{"formula": "ZrSi4GeN8", "sg": "I-4, No. 82", "case": "biaxial ε∥ = +0.8%, (001) plane", "xc": "MACE-MPA-0 (machine-learned potential)", "strain energy [meV atom⁻¹]": 0.661, "average in-plane stress (tensile positive) [GPa]": 1.131}
{"formula": "MnFePt2Ni4", "sg": "C2/m, No. 12", "case": "uniaxial strain ∥ [001]: +1.5%", "xc": "MACE-MPA-0 (machine-learned potential)", "strain energy [meV atom⁻¹]": 2.180, "uniaxial normal stress (compression negative) [GPa]": 3.575}
{"formula": "MgZnO2", "sg": "P-6m2, No. 187", "case": "-1.5% (10-10) biaxial strain, out-of-plane dimension fixed", "xc": "rigid-ion Morse (force field)", "strain energy [meV atom⁻¹]": 5.116, "average in-plane stress (tensile positive) [GPa]": -5.155}
{"formula": "cubic perovskite RbMnF3", "case": "biaxial ε∥ = +2.4%, (001) plane", "xc": "CHGNet 0.3.0+D3(BJ) (machine-learned potential)", "strain energy [meV atom⁻¹]": 6.565, "average in-plane stress (tensile positive) [GPa]": 2.552}
{"formula": "Sb2OSe2", "sg": "P4/nmm", "case": "-2% uniaxial strain along [100]", "xc": "PBE+D3(BJ)", "strain energy [meV atom⁻¹]": 2.432, "uniaxial normal stress (compression negative) [GPa]": -1.766}
{"formula": "Zn2SnSiO6", "sg": "R3, No. 146", "case": "+3% (0001) biaxial strain, out-of-plane dimension fixed", "xc": "MACE-MPA-0+D3(BJ) (machine-learned potential)", "strain energy [meV atom⁻¹]": 24.49, "average in-plane stress (tensile positive) [GPa]": 11.63}
{"formula": "Ag3AuIn4N4I4", "sg": "C2, No. 5", "case": "+2.4% uniaxial deformation along [010], cell otherwise fixed", "xc": "DFT (PBEsol)", "strain energy [meV atom⁻¹]": 2.965, "uniaxial normal stress (compression negative) [GPa]": 1.589}
{"formula": "Cd4SSe2Te", "sg": "Pm, No. 6", "case": "+2% (001) biaxial strain, out-of-plane dimension fixed", "xc": "Stillinger-Weber (force field)", "strain energy [meV atom⁻¹]": 8.412, "average in-plane stress (tensile positive) [GPa]": 2.301}
{"formula": "C3Si", "sg": "P3m1, No. 156", "case": "shear strain of +3.6% between the [0001] and [1-100] directions", "xc": "PET-MAD-S 1.6 (machine-learned potential)", "strain energy [meV atom⁻¹]": 7.590, "shear stress σs [GPa]": 8.249}
{"formula": "WMoS2Se2", "case": "free-standing 2D crystal, -0.8% equibiaxial in-plane strain", "xc": "PET-OMat-S (machine-learned potential)", "strain energy [meV atom⁻¹]": 1.742, "mean normal membrane stress (tension positive) [N/m]": -1.156}
{"formula": "HgZnS2", "sg": "Cm, No. 8", "case": "biaxial ε∥ = +1.5%, (010) plane", "xc": "DFT (r2SCAN)", "strain energy [meV atom⁻¹]": 3.240, "average in-plane stress (tensile positive) [GPa]": 1.601}
{"formula": "wurtzite MgTe", "sg": "P63mc, No. 186", "case": "biaxial ε∥ = -3%, (0001) plane", "xc": "DFT (PBE)", "strain energy [meV atom⁻¹]": 12.29, "average in-plane stress (tensile positive) [GPa]": -1.926}